NiSc3Si3 (space group C2/m, #12) (element: Si) was studied in r2SCAN, with a core hole, where its site-averaged silicon 2p3/2 XPS binding energy calculated with a core hole equals 98.26 eV and its maximum Si 2p3/2 BE difference between sites equals 0.19 eV.